DFT results

1. monoclinic Ge5S2Se3 (space group C2/m), at 1.5 GPa: MACE-MPA-0 (machine-learned potential) volume 21.2 A^3/atom
2. hexagonal MoReS2Se2 (space group P-6m2): LDA magnetic moment per atom 0.03 μB/atom
3. hexagonal Zr7Ni6B8 (space group P6/m): PBE magnetic moment per atom 0.00 μB/atom
4. VSi (space group Pnma): PBE D_calc 4.931 g/cm3, average nearest-neighbor distance ⟨d_NN⟩ 2.427 Å, cell length a 6.028 Å, lattice parameter b 3.701 Å, unit-cell edge length c 4.772 Å, closest interatomic contact involving vanadium 2.453 Å